Simulation summary

Within SOGGA, Hg2SSe [R3m, no. 160] (R3m-ordered, unlike-pair fraction 50%) (remark: doubtful: it includes the strain energy of another functional's geometry) is found to have an energy per atom referenced to the R3m-ordered phase with 25% unlike pairs of 0.113 meV/atom. Within Stillinger-Weber (force field), Cd2STe [R3m] (R3m order with 50% unlike pairs) is found to have an energy per atom referenced to the R3m-ordered phase with 25% unlike pairs of 0.187 meV/atom.